single Nb dopant replacing a host atom 0.3 Å under the Ru(101̄1) surface
functional: rev-vdW-DF2
perpendicular height of niobium measured from the outermost atoms of the clean surface: -0.13 Å
deviation of the niobium atom from the regular lattice position: 0.19 Å
nearest Nb–Ru separation: 2.62 Å
atoms-in-molecules (AIM) charge of niobium: 1.06 e
max. host atom displacement: 0.05 Å